First-principles data

SevenNet-l3i5 (machine-learned potential) predicts that Pb$_{2}$SnTiO$_{6}$ (space group R3m) has a volume of 13.5 Å³/atom.